Simulation summary

According to PBE, LaScO$_{3}$ [#156] has an electron effective mass m* of 1.04 m0. At the PBE level, MgZn$_{5}$Te$_{6}$ [#25] (remark: doubtful: the cell isn't fully relaxed) shows an electron effective mass m* of 0.08 m0.